cubic SrTiO3 (Pm-3m), As on O's site; DFT-HSE06; d_NN(As–O) at q = +7 1.68 Å; arsenic displacement from the lattice site in the +7 charge state 1.18 Å; arsenic displacement from the lattice site in the +5 charge state 1.97 Å
rhombohedral BaTiO3 (R3m), As on O's site; DFT-HSE06; d_NN(As–O) at q = +7 1.69 Å; arsenic displacement from the lattice site in the +7 charge state 1.16 Å